At the r2SCAN level, Ta2Ru5Ge (space group Pbam, orthorhombic) shows a ħω_p of 3.17 eV, a √⟨v_F²⟩ of 3.31 ×10⁵ m/s, a figure of merit ρ_0λ of 17.3 ×10⁻¹⁶ Ω m², a minimum unscreened plasma frequency of 2.41 eV, a largest principal value of ω_p of 3.74 eV and a ρλ product along the best axis of 11.4 ×10⁻¹⁶ Ω m². At the r2SCAN level, Ca5Sn2 (space group Cccm, orthorhombic) shows a ħω_p of 0.52 eV, a √⟨v_F²⟩ of 1.58 ×10⁵ m/s, a figure of merit ρ_0λ of 332 ×10⁻¹⁶ Ω m², a minimum unscreened plasma frequency of 0.49 eV, a largest principal value of ω_p of 0.56 eV and a ρλ product along the best axis of 284 ×10⁻¹⁶ Ω m². According to r2SCAN, Ba3Pt4Zn4 (space group I-43m, cubic) has a ħω_p of 3.98 eV, a √⟨v_F²⟩ of 6.99 ×10⁵ m/s and a figure of merit ρ_0λ of 22.1 ×10⁻¹⁶ Ω m². According to r2SCAN, NdAgAs2 (space group Pnma, orthorhombic) has a ħω_p of 2.29 eV, a √⟨v_F²⟩ of 6.22 ×10⁵ m/s, a figure of merit ρ_0λ of 61.8 ×10⁻¹⁶ Ω m², a minimum unscreened plasma frequency of 0.70 eV, a largest principal value of ω_p of 3.23 eV and a ρλ product along the best axis of 33.6 ×10⁻¹⁶ Ω m². According to r2SCAN, Hf2NiAl3 (space group P63/mmc) has a ħω_p of 3.13 eV, a √⟨v_F²⟩ of 3.00 ×10⁵ m/s, a figure of merit ρ_0λ of 16.6 ×10⁻¹⁶ Ω m², a minimum unscreened plasma frequency of 2.52 eV, a largest principal value of ω_p of 4.09 eV and a ρλ product along the best axis of 10.1 ×10⁻¹⁶ Ω m². According to r2SCAN, HfTi2Rh (space group P4/mmm, tetragonal) has a ħω_p of 3.68 eV, a √⟨v_F²⟩ of 2.76 ×10⁵ m/s, a figure of merit ρ_0λ of 11.0 ×10⁻¹⁶ Ω m², a minimum unscreened plasma frequency of 3.30 eV, a largest principal value of ω_p of 3.86 eV and a ρλ product along the best axis of 10.3 ×10⁻¹⁶ Ω m². According to r²SCAN+rVV10, Ca3PdSn3Bi2 (space group P-62m, hexagonal) has a ħω_p of 4.30 eV, a √⟨v_F²⟩ of 6.72 ×10⁵ m/s, a figure of merit ρ_0λ of 19.3 ×10⁻¹⁶ Ω m², a minimum unscreened plasma frequency of 3.64 eV, a largest principal value of ω_p of 4.59 eV and a ρλ product along the best axis of 17.4 ×10⁻¹⁶ Ω m². According to r²SCAN+rVV10, Ca2ScHfBi4 (space group P2/m, monoclinic) has a ħω_p of 2.95 eV, a √⟨v_F²⟩ of 6.28 ×10⁵ m/s, a figure of merit ρ_0λ of 37.6 ×10⁻¹⁶ Ω m², a minimum unscreened plasma frequency of 2.26 eV, a largest principal value of ω_p of 3.25 eV and a ρλ product along the best axis of 30.2 ×10⁻¹⁶ Ω m². At the r2SCAN level, Zr2Ta4Sn3C3 (space group C2/c, monoclinic) shows a ħω_p of 3.94 eV, a √⟨v_F²⟩ of 4.33 ×10⁵ m/s, a figure of merit ρ_0λ of 15.6 ×10⁻¹⁶ Ω m², a minimum unscreened plasma frequency of 2.01 eV, a largest principal value of ω_p of 4.64 eV and a ρλ product along the best axis of 11.7 ×10⁻¹⁶ Ω m². At the r2SCAN level, Hf2Ni3PdAl2 (space group P-4m2, tetragonal) shows a ħω_p of 4.48 eV, a √⟨v_F²⟩ of 4.09 ×10⁵ m/s, a figure of merit ρ_0λ of 10.6 ×10⁻¹⁶ Ω m², a minimum unscreened plasma frequency of 4.47 eV, a largest principal value of ω_p of 4.49 eV and a ρλ product along the best axis of 10.5 ×10⁻¹⁶ Ω m². At the r2SCAN level, ScCo4Sn (space group F-43m) shows a ħω_p of 2.57 eV, a √⟨v_F²⟩ of 1.93 ×10⁵ m/s, a figure of merit ρ_0λ of 14.9 ×10⁻¹⁶ Ω m² and a spin polarisation of the current of -97 %. According to r2SCAN, SrNiAs (space group I41md, tetragonal) has a ħω_p of 3.28 eV, a √⟨v_F²⟩ of 3.89 ×10⁵ m/s, a figure of merit ρ_0λ of 18.1 ×10⁻¹⁶ Ω m², a minimum unscreened plasma frequency of 3.14 eV, a largest principal value of ω_p of 3.36 eV and a ρλ product along the best axis of 16.5 ×10⁻¹⁶ Ω m². At the r2SCAN level, TiCo6Zn5 (space group P2/m, monoclinic) shows a ħω_p of 1.73 eV, a √⟨v_F²⟩ of 1.79 ×10⁵ m/s, a figure of merit ρ_0λ of 33.2 ×10⁻¹⁶ Ω m², a minimum unscreened plasma frequency of 1.52 eV, a largest principal value of ω_p of 1.95 eV and a ρλ product along the best axis of 27.6 ×10⁻¹⁶ Ω m². At the r2SCAN level, Mg6AgSn (space group P4/mmm, tetragonal) shows a ħω_p of 6.58 eV, a √⟨v_F²⟩ of 9.97 ×10⁵ m/s, a figure of merit ρ_0λ of 11.8 ×10⁻¹⁶ Ω m², a minimum unscreened plasma frequency of 6.45 eV, a largest principal value of ω_p of 6.85 eV and a ρλ product along the best axis of 11.2 ×10⁻¹⁶ Ω m². According to r2SCAN, DyCd2 (space group P6/mmm) has a ħω_p of 5.44 eV, a √⟨v_F²⟩ of 6.53 ×10⁵ m/s, a figure of merit ρ_0λ of 11.6 ×10⁻¹⁶ Ω m², a minimum unscreened plasma frequency of 4.83 eV, a largest principal value of ω_p of 6.49 eV and a ρλ product along the best axis of 7.89 ×10⁻¹⁶ Ω m². At the r2SCAN level, Nb4InB2S (space group P-6m2) shows a ħω_p of 3.32 eV, a √⟨v_F²⟩ of 4.34 ×10⁵ m/s, a figure of merit ρ_0λ of 20.8 ×10⁻¹⁶ Ω m², a minimum unscreened plasma frequency of 3.21 eV, a largest principal value of ω_p of 3.38 eV and a ρλ product along the best axis of 19.8 ×10⁻¹⁶ Ω m². According to r2SCAN, Rb2YbP2O7 (space group C2/c, monoclinic) has a ħω_p of 0.63 eV, a √⟨v_F²⟩ of 1.52 ×10⁵ m/s, a figure of merit ρ_0λ of 447 ×10⁻¹⁶ Ω m², a minimum unscreened plasma frequency of 0.62 eV, a largest principal value of ω_p of 0.64 eV and a ρλ product along the best axis of 430 ×10⁻¹⁶ Ω m². At the r2SCAN level, CsTl2(CO3)2 (space group P-1, triclinic) shows a ħω_p of 1.87 eV, a √⟨v_F²⟩ of 4.14 ×10⁵ m/s, a figure of merit ρ_0λ of 59.0 ×10⁻¹⁶ Ω m², a minimum unscreened plasma frequency of 0.08 eV, a largest principal value of ω_p of 2.37 eV and a ρλ product along the best axis of 37.5 ×10⁻¹⁶ Ω m². At the r2SCAN level, MgCo4In (space group F-43m, cubic) shows a ħω_p of 6.41 eV, a √⟨v_F²⟩ of 5.02 ×10⁵ m/s, a figure of merit ρ_0λ of 7.66 ×10⁻¹⁶ Ω m² and a spin polarisation of the current of 56 %. At the r2SCAN level, Sc3Ru2RhSn3 (space group P-62m, hexagonal) shows a ħω_p of 3.17 eV, a √⟨v_F²⟩ of 2.94 ×10⁵ m/s, a figure of merit ρ_0λ of 16.6 ×10⁻¹⁶ Ω m², a minimum unscreened plasma frequency of 2.77 eV, a largest principal value of ω_p of 3.84 eV and a ρλ product along the best axis of 11.1 ×10⁻¹⁶ Ω m². At the r2SCAN level, ordered Ba0.5Ca0.5Ga2 (space group Immm, orthorhombic) shows a ħω_p of 3.40 eV, a √⟨v_F²⟩ of 5.27 ×10⁵ m/s, a figure of merit ρ_0λ of 24.5 ×10⁻¹⁶ Ω m², a minimum unscreened plasma frequency of 2.31 eV, a largest principal value of ω_p of 4.03 eV and a ρλ product along the best axis of 18.1 ×10⁻¹⁶ Ω m². According to r2SCAN, Sc2MgSiC (space group P4/mmm) has a ħω_p of 2.02 eV, a √⟨v_F²⟩ of 5.50 ×10⁵ m/s, a figure of merit ρ_0λ of 67.2 ×10⁻¹⁶ Ω m², a minimum unscreened plasma frequency of 1.88 eV, a largest principal value of ω_p of 2.29 eV and a ρλ product along the best axis of 53.3 ×10⁻¹⁶ Ω m². According to r2SCAN, Pt6Sn2B (space group C2/m, monoclinic) has a ħω_p of 3.97 eV, a √⟨v_F²⟩ of 5.98 ×10⁵ m/s, a figure of merit ρ_0λ of 19.7 ×10⁻¹⁶ Ω m², a minimum unscreened plasma frequency of 3.07 eV, a largest principal value of ω_p of 5.23 eV and a ρλ product along the best axis of 12.7 ×10⁻¹⁶ Ω m². At the r2SCAN level, Sc2CoGaC (space group P4/mmm, tetragonal) shows a ħω_p of 3.16 eV, a √⟨v_F²⟩ of 3.45 ×10⁵ m/s, a figure of merit ρ_0λ of 18.0 ×10⁻¹⁶ Ω m², a minimum unscreened plasma frequency of 2.81 eV, a largest principal value of ω_p of 3.75 eV and a ρλ product along the best axis of 12.4 ×10⁻¹⁶ Ω m². According to r2SCAN, Ag3GeF8 (space group C222) has a ħω_p of 0.64 eV, a √⟨v_F²⟩ of 0.76 ×10⁵ m/s, a figure of merit ρ_0λ of 111 ×10⁻¹⁶ Ω m², a minimum unscreened plasma frequency of 0.21 eV, a largest principal value of ω_p of 0.87 eV and a ρλ product along the best axis of 74.6 ×10⁻¹⁶ Ω m². At the r2SCAN level, VNi5In (space group P4/mmm) shows a ħω_p of 2.11 eV, a √⟨v_F²⟩ of 2.62 ×10⁵ m/s, a figure of merit ρ_0λ of 34.8 ×10⁻¹⁶ Ω m², a minimum unscreened plasma frequency of 1.89 eV, a largest principal value of ω_p of 2.51 eV and a ρλ product along the best axis of 26.9 ×10⁻¹⁶ Ω m². At the r2SCAN level, Fe6IrSi (space group P4/mmm, tetragonal) shows a ħω_p of 4.94 eV, a √⟨v_F²⟩ of 3.88 ×10⁵ m/s, a figure of merit ρ_0λ of 9.49 ×10⁻¹⁶ Ω m², a minimum unscreened plasma frequency of 4.82 eV, a largest principal value of ω_p of 5.17 eV and a ρλ product along the best axis of 8.89 ×10⁻¹⁶ Ω m². At the r2SCAN level, Na3Mn2InSe6 (space group C2/m) shows a ħω_p of 1.50 eV, a √⟨v_F²⟩ of 2.21 ×10⁵ m/s, a figure of merit ρ_0λ of 52.0 ×10⁻¹⁶ Ω m², a minimum unscreened plasma frequency of 1.03 eV, a largest principal value of ω_p of 1.69 eV and a ρλ product along the best axis of 42.2 ×10⁻¹⁶ Ω m². At the r2SCAN level, LiRu2B2 (space group P4/mbm, tetragonal) shows a ħω_p of 3.72 eV, a √⟨v_F²⟩ of 3.54 ×10⁵ m/s, a figure of merit ρ_0λ of 14.3 ×10⁻¹⁶ Ω m², a minimum unscreened plasma frequency of 3.56 eV, a largest principal value of ω_p of 3.81 eV and a ρλ product along the best axis of 14.1 ×10⁻¹⁶ Ω m². According to r2SCAN, Mg8In3 (space group P-1, triclinic) has a ħω_p of 4.85 eV, a √⟨v_F²⟩ of 7.99 ×10⁵ m/s, a figure of merit ρ_0λ of 17.7 ×10⁻¹⁶ Ω m², a minimum unscreened plasma frequency of 4.61 eV, a largest principal value of ω_p of 5.11 eV and a ρλ product along the best axis of 16.3 ×10⁻¹⁶ Ω m². According to r2SCAN, Ca2MgCu3Sn4 (space group P-4m2, tetragonal) has a ħω_p of 4.46 eV, a √⟨v_F²⟩ of 6.44 ×10⁵ m/s, a figure of merit ρ_0λ of 17.2 ×10⁻¹⁶ Ω m², a minimum unscreened plasma frequency of 3.11 eV, a largest principal value of ω_p of 5.01 eV and a ρλ product along the best axis of 14.4 ×10⁻¹⁶ Ω m². At the r2SCAN level, Sr2PdSn (space group Amm2, orthorhombic) shows a ħω_p of 3.07 eV, a √⟨v_F²⟩ of 4.39 ×10⁵ m/s, a figure of merit ρ_0λ of 26.1 ×10⁻¹⁶ Ω m², a minimum unscreened plasma frequency of 1.70 eV, a largest principal value of ω_p of 4.73 eV and a ρλ product along the best axis of 12.6 ×10⁻¹⁶ Ω m².